First-principles data

K2CoO3 in C2/m, no. 12 by hybrid DFT (HSE06) => computed band gap 2.98 eV
CaBe2O3 in Cmc21, no. 36 by r²SCAN0 => computed band gap 7.64 eV
SrCaSn in F-43m, no. 216 by hybrid DFT (HSE06) => computed band gap 1.04 eV
Ba2InPaO6 in Fm-3m, no. 225 by DD-r²SCANH with spin-orbit coupling => computed band gap 5.86 eV